DFT results

When monoclinic InHgBi2P2 [No. 6] is calculated with DFT-r2SCAN (remark: without LO-TO splitting), the highest phonon wavenumber at q = 0 (without LO–TO splitting) is 231 1/cm.
We ran DFT-r2SCAN on tetragonal Y2Sc2CSb2 [No. 139] and found that its electrical resistivity at 300 K is 80.6 μΩ-cm.
When InAl3N3As [Pm] is calculated with TM, the density of states within about 0.2 eV of the Fermi energy is 0.071 states/eV per atom.
We ran OFR2 on orthorhombic AuCu [No. 51] (remark: doubtful: it includes the strain energy of another functional's geometry) and found that its ΔE relative to I41/amd is -17.90 meV atom⁻¹.